We ran PBEsol + non-self-consistent spin-orbit coupling on rescaled r²SCAN geometries on a free-standing 0.84 nm thick (111) film of PtAl in P213 (12 atomic layers, unlike faces with the top one Pt-terminated and cut 0.87 Å above the next Al layer, 300 K, current along [10-1]) (remark: not checked against measurements) and found that its ballistic conductance per width (Fermi level shifted by -0.2 eV) is 3.54 G₀/nm, its ballistic conductance per width (Fermi level shifted by -0.1 eV) is 3.11 G₀/nm, its ballistic conductance per width (Fermi level shifted by +0.1 eV) is 2.21 G₀/nm and its ballistic conductance per width (Fermi level shifted by +0.2 eV) is 2.24 G₀/nm.
When Ge–Si bond cleavage in GeH(GeH3)(SiH3)-SiH3 (a cluster model of SiGe) by OH⁻ in aqueous solution (3 extra explicit H2O, [etchant] = 1 M, direct route, no adduct) is calculated with ωB97M-V/SMD//B3LYP-D4 (remark: this method missed its lab check; ωB97M-V's barriers for Ge and SiGe are far above those from measured etch rates), the gas-phase electronic part of the Gibbs energy barrier at 25 °C is 11.8 kJ/mol, the continuum solvation part of the Gibbs energy barrier at 25 °C is 63.4 kJ/mol, the zero-point part of the Gibbs energy barrier at 25 °C is -3.3 kJ/mol, the thermal enthalpy part of the Gibbs energy barrier at 25 °C is -1.3 kJ/mol and the entropic (-TΔS) part of the Gibbs energy barrier at 25 °C is 56.1 kJ/mol.